DFT results

formula; space group; system; method; remark; electron effective mass [m_0]
RbMg4Sb3; P4/mmm, no. 123; under uniaxial strain of +1% in the [001] direction; HSE06; -; 0.36
Hg2Cd6S7Se; P3m1, no. 156; -; PBEsol; doubtful: the gap is so narrow that the bands may be inverted; 0.06
LiCu2TaSeS3; Ima2, no. 46; -; PBEsol; -; 1.02
HgMg4S2Te3; R3m; -; r²SCAN; -; 0.16
Y2C3N6; C2/m, no. 12; -2.4% biaxial strain parallel to (001); PBEsol; -; 0.79
B4SbAsP2; Pm; -; TASK; -; 0.29
C9H5N; P-1, no. 2; -; r2SCAN+D3(BJ); doubtful; 2.09
KNbO3; Pm-3m; -; r²SCAN; doubtful; 0.42
ScBi3Sb2Se9; P3m1, no. 156; -; r2SCAN+D3(BJ); -; 0.25
InAl4P4Sb; R3m, no. 160; +3% biaxial strain parallel to (0001); r2SCAN-L; doubtful; 0.40
YHfNO2; I212121, no. 24; at 20 gigapascals; PBEsol; -; 0.52
Cs2La2TeSe3; P3m1, no. 156; biaxially strained by +3% in the (11-20) plane, cell otherwise fixed; r²SCAN; doubtful; 0.65
Ag3NbSe3Te; R3m, no. 160; -; PBEsol; -; 1.12
SnSi5N8; F-43m, no. 216; -; GLLB-SC; -; 0.49
AlSbSe; P21/m, no. 11; -; LDA; -; 0.62
C22H2F10O2Se3; P-1; -; HSE06+D3(BJ); doubtful: the cell isn't fully relaxed; 5.91
C10H24P2O4; C2/m, no. 12; under uniaxial strain of -1% in the [001] direction; HSE06+D3(BJ); -; 1.93
C18H12P4; P-1; at 2 GPa; rVV10; -; 0.45
C6H8Br2N2Ni; P2/c, no. 13; -; HSE06; -; 1.94
Ba2ZnB2O6; R-3m, no. 166; -; r²SCAN; -; 0.46
BiMoN3; Ama2, no. 40; under uniaxial strain of -2% in the [100] direction; SCAN; -; 0.45
Si3Ge4; C2/m, no. 12; -; r²SCAN; doubtful; 0.27
PbP2O6; P-31m, no. 162; at 7.5 gigapascals; GLLB-SC; -; 0.88
Rb3NaAu2P2; Pm, no. 6; -; PBEsol; -; 0.34